a-Co₃₅Al₆₅, quenched from the melt | DFT-PBEsol (remark: a learned potential made the glass) | typical distance from Co to the nearest Co 2.63 Å | typical distance from Co to the nearest Al 2.35 Å | typical distance from Al to the nearest Al 2.60 Å
a-Co₂₀Al₈₀, quenched from the melt | DFT-PBEsol (remark: a learned potential made the glass) | typical distance from Co to the nearest Co 3.05 Å | typical distance from Co to the nearest Al 2.34 Å | typical distance from Al to the nearest Al 2.64 Å
CoSi (P2₁3), random substitution of cobalt by silicon, 12.0 defects per 100 lattice sites, i.e. 24% of the Co sublattice | DFT-PBEsol (remark: the lattice partly rebuilt itself on relaxing; a cell changed shape, which a film might not allow; not fully relaxed) | typical distance from Co to the nearest Co 2.64 Å | typical distance from Co to the nearest Si 2.26 Å | typical distance from Si to the nearest Si 2.47 Å